DFT results

A (101) slab of BaRu2As2 (thickness t ≈ 8 Å (ordered-cell indices), Bi substitution at the outermost As sites) was studied in DFT (PBEsol), where its mean nearest-neighbor separation equals 2.617 Å, its thickness t measured between outermost atomic centres equals 7.609 Å and its first-neighbor distance from a substitutional site to the film's host atoms equals 2.641 Å.
Within MACE-MPA-0+D3(BJ) (machine-learned potential), Ga5NPAs3 [Imm2] (remark: without LO-TO splitting) is found to have a highest-frequency Γ mode without LO–TO splitting of 381 1/cm.
Within DFT (LDA), TaAu5 [P4/mmm] (remark: doubtful: it includes the strain energy of another functional's geometry) is found to have an E_f of -0.05 eV/atom.
Within TASK, the (001) iron(III) vanadate-IV surface (7.1 Å thick film) (remark: not the ground state) is found to have a max. atomic spin moment m_s of 4.173 μ_B.